Computed values

Pb3HfMn2O9 in P-3m1, trigonal by TASK → hole mass (harmonic mean over directions) 0.689 m_e, largest spin moment on one atom 2.992 μB
Pb2Sn4Zn2SeS7 in P1, triclinic by PBEsol → hole mass (harmonic mean over directions) 0.365 m_e